| Crystal | Space group | Functional | Remark | ΔE_f [eV/atom] |
|---|---|---|---|---|
| HfZr2S2Se4 | Cm | rev-vdW-DF2 | doubtful: it includes the strain energy of another functional's geometry | -1.48 |